Q: What does transition-state theory on HSE06-D3(BJ)//r²SCAN+rVV10 give for (tert-butylimido)tris(dimethylamido)tantalum adsorbed on amorphous SiO2 with 4.1 OH per nm² (1.45 nm² cell, gas at 10 Pa) (remark: not checked against measurements; one patch of a glass that a learned potential made; the slab has a lower form)?
A: The log10 of the equilibrium site occupancy (fraction of sites) by the intact molecule at 250 °C, neglecting reactions is -2.2.

Task: estimate the transition-state theory on rev-vdW-DF2//r²SCAN+rVV10 result for bis(cyclopentadienyl)cobalt adsorbed on a full inhibitor layer of aniline (bound by aniline → C6H6N* + ½ H2; 2.0 per nm²), less one molecule per cell, on bare Co(0001) (1.47 nm² cell, gas at 10 Pa) (remark: not checked against measurements; with estimated vibrations).
Answer: log10 of the equilibrium site occupancy (fraction of sites) by the intact molecule at 250 °C, neglecting reactions -3.4

Task: estimate the transition-state theory on r²SCAN+rVV10 result for butylamine adsorbed on amorphous HfO2 with 6.7 OH/nm² (1.19 nm² cell, gas at 10 Pa) (remark: not checked against measurements; one patch of a glass that a learned potential made).
Answer: log10 of the equilibrium site occupancy (fraction of sites) by the intact molecule at 250 °C, neglecting reactions -0.6

Q: What does transition-state theory on optB88-vdW//r²SCAN+rVV10 give for HfI4 adsorbed on a full inhibitor layer of 3-hexyne (bound by hexyne → C6H9* + ½ H2; 2.7 per nm²) on bare Cu(111) (1.48 nm² cell, gas at 10 Pa) (remark: not checked against measurements; the inhibitors move aside, over an unknown barrier; with estimated vibrations)?
A: The log10 of the equilibrium site occupancy (fraction of sites) by the intact molecule at 250 °C, neglecting reactions is -2.4.

Task: estimate the transition-state theory on r²SCAN+rVV10 result for pentakis(dimethylamido)tantalum adsorbed on W (110), bare (1.13 nm² cell, gas at 10 Pa) (remark: the adsorbed molecule has a nearly broken bond).
Answer: log10 of the equilibrium site occupancy (fraction of sites) by the intact molecule at 250 °C, neglecting reactions 0.0

Q: What does transition-state theory on rev-vdW-DF2//r²SCAN+rVV10 give for aniline adsorbed on ruthenium (0001) with 100% of its fcc hollows filled by adsorbed H (1.01 nm² cell, gas at 10 Pa) (remark: not checked against measurements)?
A: The log10 of the equilibrium site occupancy (fraction of sites) by the intact molecule at 250 °C, neglecting reactions is -6.7.

Task: estimate the transition-state theory on r²SCAN+rVV10 result for pyridine adsorbed on amorphous Ta2O5 with 4.7 OH/nm² (1.27 nm² cell, gas at 10 Pa) (remark: not checked against measurements; one patch of a glass that a learned potential made; the slab has a lower form).
Answer: log10 of the equilibrium site occupancy (fraction of sites) by the intact molecule at 250 °C, neglecting reactions -0.3

Q: What does transition-state theory on optB88-vdW//r²SCAN+rVV10 give for benzenethiol adsorbed on Mo (110), bare (1.12 nm² cell, gas at 10 Pa) (remark: not checked against measurements)?
A: The log10 of the equilibrium site occupancy (fraction of sites) by the intact molecule at 250 °C, neglecting reactions is 0.0.

Q: What does transition-state theory on rev-vdW-DF2//r²SCAN+rVV10 give for MoCl5 adsorbed on a full inhibitor layer of (dimethylamino)trimethylsilane (bound by SiMe3(NMe2) + H* → SiC3H9* + C2H7N; 3.4 per nm²) on amorphous TiO2 with 4.1 OH per nm² (1.46 nm² cell, gas at 10 Pa) (remark: not checked against measurements; one patch of a glass that a learned potential made; with estimated vibrations)?
A: The log10 of the equilibrium site occupancy (fraction of sites) by the intact molecule at 400 °C, neglecting reactions is -9.8.

Task: estimate the transition-state theory on r²SCAN+rVV10 result for WCl5 adsorbed on a full inhibitor layer of acetylacetone (enol) (bound by Hacac + NH2* → C5H7O2* + NH3; 3.4 per nm²) on amorphous Si3N4 film surface with NH2 and NH site densities of 4.3 and 4.3 nm⁻², respectively (1.16 nm² cell, gas at 10 Pa) (remark: not checked against measurements; one patch of a glass that a learned potential made; the slab has a lower form; with estimated vibrations).
Answer: log10 of the equilibrium site occupancy (fraction of sites) by the intact molecule at 400 °C, neglecting reactions -2.3

Task: estimate the transition-state theory on rev-vdW-DF2//r²SCAN+rVV10 result for benzaldehyde adsorbed on amorphous Al2O3 with 7.2 OH per nm² (1.11 nm² cell, gas at 10 Pa) (remark: not checked against measurements; one patch of a glass that a learned potential made; the slab has a lower form).
Answer: log10 of the equilibrium site occupancy (fraction of sites) by the intact molecule at 250 °C, neglecting reactions -4.3

Task: estimate the transition-state theory on rev-vdW-DF2//r²SCAN+rVV10 result for MoCl5 adsorbed on a full inhibitor layer of ethanol (bound by EtOH + OH* → C2H5O* + H2O; 3.4 per nm²) on amorphous MoO3 with 4.1 OH/nm² (model of the native oxide on Mo) (1.46 nm² cell, gas at 10 Pa) (remark: not checked against measurements; one patch of a glass that a learned potential made; with estimated vibrations).
Answer: log10 of the equilibrium site occupancy (fraction of sites) by the intact molecule at 400 °C, neglecting reactions -4.6